Computed values

At the HSE06 level, Sn on Te's site in ZnTe (F-43m) (charge -2) shows a distance from Sn to Zn (the 4 nearest Zn) of 2.52 Å and a stretching force constant between Sn and Zn (the 4 nearest Zn) of 7.0 eV/Å².